DFT results

CsTlAg2Br3Cl (P1)
functional: HSE06 hybrid DFT
cell volume per atom: 37.7 Å3/atom

Lu3Zr2N4 (P-3m1)
functional: LAK
cell volume per atom: 14.8 Å3/atom

YHf2Ir2 (Fmmm)
functional: DFT (PBEsol)
cell volume per atom: 21.2 Å3/atom

AlBP2 (P-4m2), at 4 GPa
functional: PBEsol on HSE06 bands + spin-orbit coupling
remark: doubtful
hole mobility along the c axis at 300 K: 490.9 cm² V⁻¹ s⁻¹

YCd2SbO6 (R3), +1.5% shear strain between [0001] and [11-20]
functional: DFT (PBEsol)
remark: without LO-TO splitting
top zone-centre optical mode: 688 cm-1

CdHg2ZnS4 (Cm), -0.5% uniaxial strain along [100]
functional: r2SCAN meta-GGA
ΔE vs. the undeformed cell: 0.133 meV atom⁻¹
uniaxial stress (+ tensile, − compressive): -0.353 GPa

Cd2Hg4STe5 (P3m1), +0.5% uniaxial strain along [1-100]
functional: r2SCAN meta-GGA
lowest zone-center optical phonon frequency (negative if imaginary): 13.49 cm-1

PdPt7In4 (P-1)
functional: SevenNet-0 (machine-learned potential)
cell volume per atom: 17.2 Å3/atom